{"formula": "monoclinic CaPb₂BrCl₅", "sg": "Cm", "xc": "r2SCAN50", "remark": "doubtful: it includes the strain energy of another functional's geometry", "ΔH_mix relative to CaPb₂Br₆ (C2/m) and CaPb₂Cl₆ (C2/m) [meV atom⁻¹]": 2.495}